Calculated properties

compound & case & functional & nearest-neighbour Ir–S distance, charge state +3 [Å] & off-center displacement of Ir (charge state +3) [Å] & nearest-neighbour Ir–S distance, charge state +2 [Å] & off-center displacement of Ir (charge state +2) [Å] & nearest-neighbour Ir–S distance, charge state 0 [Å] & off-center displacement of Ir (charge state 0) [Å] \\
\hline
wurtzite CdS & Ir incorporated on the Cd sublattice (Ir$_\text{Cd}$) & DD-RSH-CAM & 2.20 & 0.02 & 2.24 & 0.10 & 2.40 & 0.02 \\